Simulation summary

monoclinic Ti₅Nb₃C₂N₆ (Pm), neutral vacant Nb site (VNb) (next to 1 C and 5 N), 32-atom supercell by GGA-PBEsol -> density of states within about 0.4 eV of the Fermi level 0.359 states/eV per atom
hexagonal Zr₆RhBi₂ (P-62m), Ge substitutional on Bi (GeBi), on 1 of 6 sublattice sites by r2SCAN meta-GGA -> density of states within about 0.4 eV of the Fermi level 0.806 states/eV per atom
MgHf4Zr5 (P4/mmm), neutral N interstitial, 40-atom cell by r2SCAN meta-GGA -> density of states within about 0.4 eV of the Fermi level 1.117 states/eV per atom
tetragonal Ag₁₂CuIn₃ (P4/mmm) by HSE06 hybrid DFT (remark: doubtful) -> density of states within about 0.4 eV of the Fermi level 0.268 states/eV per atom